DFT results

Calculations on Li4CaZn2 (Cmmm) with Meep, on r2SCAN yield a wire-grid extinction ratio at 193 nm of -0.5 dB and a wire-grid transmittance at 193 nm of 12 %.

Calculations on PtCaP (Pmc2₁) with Meep, on r2SCAN+rVV10 yield a wire-grid extinction ratio at 193 nm of 24.1 dB and a wire-grid transmittance at 193 nm of 28 %.

With Meep, on r2SCAN, we obtain for Ga₂Si (I4₁/amd) a wire-grid extinction ratio at 193 nm of 2.6 dB and a wire-grid transmittance at 193 nm of 20 %.

Calculations on Bi₂In₅Te (I4/mcm) with Meep, on r2SCAN+rVV10 yield a wire-grid extinction ratio at 193 nm of 4.1 dB and a wire-grid transmittance at 193 nm of 27 %.

With Meep, on r2SCAN, we obtain for ordered Ba₀.₇₅Ca₀.₂₅Si₂ (R32) (gap: own, wavelength: 193, period: 100, width: 30, height: 150) a wire-grid extinction ratio at 193 nm of 11.5 dB and a wire-grid transmittance at 193 nm of 28 %.

Calculations on Tb2Rh3Sn5 (Cmc21) with Meep, on r2SCAN yield a wire-grid extinction ratio at 193 nm of 18.9 dB and a wire-grid transmittance at 193 nm of 31 %.

With Meep, on r2SCAN+rVV10, we obtain for HgGeSe (P2₁/m) a wire-grid extinction ratio at 193 nm of 9.9 dB and a wire-grid transmittance at 193 nm of 25 %.

Calculations on PrNaTe₂ (Fd3̄m) with Meep, on r2SCAN+rVV10 with the gap of HSE06 yield a wire-grid extinction ratio at 193 nm of 20.9 dB and a wire-grid transmittance at 193 nm of 29 %.

Calculations on IrP2 (P21/c) with Meep, on r2SCAN+U+rVV10 with the gap of HSE06 yield a wire-grid extinction ratio at 193 nm of 26.0 dB and a wire-grid transmittance at 193 nm of 35 %.

Calculations on Au₃Ag₅ (Cmmm) with Meep, on r2SCAN yield a wire-grid extinction ratio at 193 nm of 9.7 dB and a wire-grid transmittance at 193 nm of 23 %.

With Meep, on r2SCAN, we obtain for HgAgDy (P6₃/mmc) a wire-grid extinction ratio at 193 nm of 10.5 dB and a wire-grid transmittance at 193 nm of 25 %.

Calculations on Y₃CBi (Pm3̄m) with Meep, on r2SCAN+rVV10 yield a wire-grid extinction ratio at 193 nm of 13.0 dB and a wire-grid transmittance at 193 nm of 27 %.

With Meep, on r2SCAN+rVV10, we obtain for ZnZr₃O (Cmcm) a wire-grid extinction ratio at 193 nm of 17.0 dB and a wire-grid transmittance at 193 nm of 27 %.

Calculations on KAg2As2 (I4/mmm) (gap: HSE06, wavelength: 193, period: 100, width: 30, height: 150) with an index that was given by hand (remark: with an index that was given by hand) yield a wire-grid extinction ratio at 193 nm of 19.2 dB, a wire-grid transmittance at 193 nm of 27 %, a film's refractive index n at 193 nm of 1.58 and a film's extinction coefficient k at 193 nm of 1.61.

Calculations on gadolinium orthochromite (Pnma) (gap: own, wavelength: 193, period: 100, width: 30, height: 150) with Meep, on r2SCAN yield a wire-grid extinction ratio at 193 nm of 35.4 dB and a wire-grid transmittance at 193 nm of 29 %.

With Meep, on r2SCAN+rVV10, we obtain for In₅Te₆ (C2/m) a wire-grid extinction ratio at 193 nm of 15.0 dB and a wire-grid transmittance at 193 nm of 26 %.

Calculations on rhodonite (manganese(II) metasilicate) (P1̄) with Meep, on r2SCAN+U with the gap of HSE06 yield a wire-grid extinction ratio at 193 nm of 3.2 dB and a wire-grid transmittance at 193 nm of 79 %.

With Meep, on r2SCAN with the gap of HSE06, we obtain for RbAgHfTe3 (P21/m) a wire-grid extinction ratio at 193 nm of 24.4 dB and a wire-grid transmittance at 193 nm of 28 %.

Calculations on CuBa₂TeO₆ (C2/m) with Meep, on r2SCAN+U with the gap of HSE06 yield a wire-grid extinction ratio at 193 nm of 9.1 dB and a wire-grid transmittance at 193 nm of 58 %.

Calculations on VY₃O₆ (Cmc2₁) with Meep, on r2SCAN with the gap of HSE06 yield a wire-grid extinction ratio at 193 nm of 4.4 dB and a wire-grid transmittance at 193 nm of 73 %.

Calculations on Pb₃GeS₄ (I4/mmm) with Meep, on r2SCAN+rVV10 with the gap of HSE06 yield a wire-grid extinction ratio at 193 nm of 8.7 dB and a wire-grid transmittance at 193 nm of 25 %.

With Meep, on r2SCAN with the gap of HSE06, we obtain for Gd2ZrO5 (Cmcm) a wire-grid extinction ratio at 193 nm of 8.7 dB and a wire-grid transmittance at 193 nm of 44 %.

Calculations on Sc₂SiSe (R3̄m) with Meep, on r2SCAN yield a wire-grid extinction ratio at 193 nm of 20.0 dB and a wire-grid transmittance at 193 nm of 28 %.

With Meep, on r2SCAN+U with the gap of HSE06, we obtain for Li4Co3Sn3Sb2O16 (Cm) (gap: HSE06, wavelength: 193, period: 100, width: 30, height: 150) a wire-grid extinction ratio at 193 nm of 13.8 dB and a wire-grid transmittance at 193 nm of 47 %.